Calculated properties

At the r²SCAN ΔSCF on r²SCAN+rVV10 geometries level, an O atom (in C9H24HfN3O3; bonded to H and O) of the adsorbed product of the step O-Hf(NEtMe)3* + O3 → O-Hf(NEtMe)2(NMeCHMe-OOOH)* (earlier: Hf(NEtMe)4 binds at O-H and loses NEtMe as HNEtMe) on (101)-oriented α-cristobalite SiO2 with a single-silanol surface concentration of 4.9 × 10¹⁴ cm⁻² (adsorption density 0.61 nm⁻²) (remark: its lab check passed, but had no case like this; the product may have lower forms) shows an O 1s CLS in the initial-state approximation, relative to the substrate peak of 2.08 eV.
At the r²SCAN ΔSCF on r²SCAN+rVV10 geometries level, an O atom (in Cl3MoO; bonded to Mo) of the adsorbed product of the step O-H* + MoOCl4 → O-MoOCl3* + HCl on hydroxylated monoclinic HfO2(-111), with 2.3 terminal OH and 2.3 bridging OH per nm² (coverage 0.76 per nm²) (remark: not checked against measurements; the product may have lower forms) shows an O 1s initial-state shift vs. Mo-bound O in MoOCl4(g) of -1.87 eV.